Calculated properties

compound, theory, remark, thermodynamic threshold (T = 0 K) [eV]
H-atom loss on electron ionization of gaseous PHCl (products: PCl⁺ + H + 2 e⁻), r2SCAN-D4//ωB97X-D3(BJ), not checked against measurements, 12.30
ion-pair production in the gas phase (e + Cr(CO)₅ → CO⁺ + Cr(CO)₄⁻ + e), PBE0-D3(BJ)//ωB97X-D3(BJ), not checked against measurements, 13.95